NbSi5C6 [P3m1], B substituting for C (site 3 of 6), 4.17% B; DFT-LDA; density of electronic states g(E) within roughly 0.4 eV on either side of the Fermi level 0.169 states/eV per atom
MoS4Ti [P-6m2], Nb_Mo defect, sublattice concentration 1/4; PBE+D3(BJ); density of electronic states g(E) within roughly 0.4 eV on either side of the Fermi level 0.396 states/eV per atom
Al2LiPd [Fm-3m], Ag_Li defect, sublattice concentration 1/8; r2SCAN meta-GGA; density of electronic states g(E) within roughly 0.4 eV on either side of the Fermi level 0.204 states/eV per atom
Cu2LiP2 [I4/mmm], S_P defect, 10% S doping; LAK; density of electronic states g(E) within roughly 0.4 eV on either side of the Fermi level 0.193 states/eV per atom
AsNbPTa [Imm2], v_Ta^{0} defect, 36 atoms per supercell; r2SCAN meta-GGA; density of electronic states g(E) within roughly 0.4 eV on either side of the Fermi level 0.372 states/eV per atom
InAlNSb [P3m1]; vdW-DF-C09; density of electronic states g(E) within roughly 0.4 eV on either side of the Fermi level 0.228 states/eV per atom
CInNb2 MAX phase [P6_3/mmc], v_In^{0} defect, 32 atoms per supercell; r2SCAN meta-GGA; density of electronic states g(E) within roughly 0.4 eV on either side of the Fermi level 0.445 states/eV per atom
Nb8Ni2SnSi [P422]; PW91; density of electronic states g(E) within roughly 0.4 eV on either side of the Fermi level 0.866 states/eV per atom
Al10MoNb [R-3]; rev-vdW-DF2; density of electronic states g(E) within roughly 0.4 eV on either side of the Fermi level 0.232 states/eV per atom
Pt2S2SeTe [P3m1], P_S defect (site 2 of 2), sublattice concentration 1/8; PBE+D3(BJ); density of electronic states g(E) within roughly 0.4 eV on either side of the Fermi level 0.260 states/eV per atom
Hf2Zr2MoC5 [R-3m], neutral Hf vacancy, 30-atom cell; DFT (PBEsol); density of electronic states g(E) within roughly 0.4 eV on either side of the Fermi level 0.286 states/eV per atom
antiperovskite Co3InN; r2SCAN meta-GGA; density of electronic states g(E) within roughly 0.4 eV on either side of the Fermi level 0.407 states/eV per atom; degree of spin polarisation around EF -54.39 %; largest single-site spin moment (m_max) 1.083 μ_B
cubic CTa; r2SCAN meta-GGA (remark: doubtful); density of electronic states g(E) within roughly 0.4 eV on either side of the Fermi level 0.296 states/eV per atom
Sn2S3Te [P3m1], Sb substituting for Te, 1 in 4; PBE+D3(BJ); density of electronic states g(E) within roughly 0.4 eV on either side of the Fermi level 0.270 states/eV per atom
Au2SiP2 [Cmcm]; r2SCAN meta-GGA; density of electronic states g(E) within roughly 0.4 eV on either side of the Fermi level 0.323 states/eV per atom
Ge3Sn [R3m], As_Ge defect (next to 1 Ge and 3 Sn), sublattice concentration 1/21; r2SCAN meta-GGA (remark: doubtful); density of electronic states g(E) within roughly 0.4 eV on either side of the Fermi level 0.130 states/eV per atom
NiCoO2 [R-3m], Cu substituting for Co, 1 in 7; DFT (PBEsol); density of electronic states g(E) within roughly 0.4 eV on either side of the Fermi level 0.747 states/eV per atom; degree of spin polarisation around EF -7.60 %; net μ_spin per cell 1.841 μ_B; largest single-site spin moment (m_max) 0.490 μ_B
rocksalt NTi, v_N^{0} defect, 32 atoms per supercell; DFT (PBEsol) (remark: doubtful: the result may have an error that comes from the set-up or the analysis); density of electronic states g(E) within roughly 0.4 eV on either side of the Fermi level 0.428 states/eV per atom
Ti2TaRuAl8 [Amm2], neutral Ta-on-Ti antisite (site 2 of 2), 36-atom cell; r2SCAN meta-GGA; density of electronic states g(E) within roughly 0.4 eV on either side of the Fermi level 0.458 states/eV per atom
Al5In4Ni6 [R3]; DFT (PBE); density of electronic states g(E) within roughly 0.4 eV on either side of the Fermi level 0.316 states/eV per atom; mixing enthalpy with respect to P-3m1 Ni2In3 and P-3m1 Ni2Al3 49.09 meV/atom
Al5W3 [Pmmm], Cd_Al defect (site 3 of 4), 20% Cd doping; vdW-DF-cx; density of electronic states g(E) within roughly 0.4 eV on either side of the Fermi level 0.621 states/eV per atom
FePt2Ni [P4/mmm], neutral Pt vacancy, 32-atom cell; DFT (PBEsol); density of electronic states g(E) within roughly 0.4 eV on either side of the Fermi level 0.912 states/eV per atom; degree of spin polarisation around EF -41.17 %; net μ_spin per cell 37.19 μ_B; largest single-site spin moment (m_max) 3.168 μ_B
Pt2SSe7Ta2 [Pm]; PBE+D3(BJ); density of electronic states g(E) within roughly 0.4 eV on either side of the Fermi level 0.361 states/eV per atom
AgCuIn4 [I422]; DFT (PBE); density of electronic states g(E) within roughly 0.4 eV on either side of the Fermi level 0.359 states/eV per atom
NbReS8W2 [Pmm2]; LDA+SOC; density of electronic states g(E) within roughly 0.4 eV on either side of the Fermi level 0.369 states/eV per atom
Al4CoNiPt2 [Amm2], (001) biaxial strain ε∥ = +1.5%, ordered-cell indexing; DFT (PBE) (remark: doubtful: a missing or small moment may come from starting with too little spin, or none); density of electronic states g(E) within roughly 0.4 eV on either side of the Fermi level 0.497 states/eV per atom
FeB-type SiTi, Mg_Ti defect, 6.25% Mg doping; DFT (PBE); density of electronic states g(E) within roughly 0.4 eV on either side of the Fermi level 0.426 states/eV per atom
C2GeSi9 [Pm]; DFT (PBE); density of electronic states g(E) within roughly 0.4 eV on either side of the Fermi level 0.086 states/eV per atom
CSi2 [P3m1], v_C^{0} defect (site 1 of 2), 24 atoms per supercell; r2SCAN meta-GGA (remark: doubtful: the cells may differ in a second way, such as a distortion that only some of them made, so their differences needn't come from the stated change); density of electronic states g(E) within roughly 0.4 eV on either side of the Fermi level 0.116 states/eV per atom
HfSeTe [P-6m2], ε_biaxial = -0.5%, strain plane (0001); r2SCAN meta-GGA; density of electronic states g(E) within roughly 0.4 eV on either side of the Fermi level 0.286 states/eV per atom
Mo3Se3Te5Ti [P3m1]; rev-vdW-DF2; density of electronic states g(E) within roughly 0.4 eV on either side of the Fermi level 0.305 states/eV per atom
N2TaW [Pmm2], v_Ta^{0} defect (site 1 of 2), 24 atoms per supercell; r2SCAN meta-GGA; density of electronic states g(E) within roughly 0.4 eV on either side of the Fermi level 0.202 states/eV per atom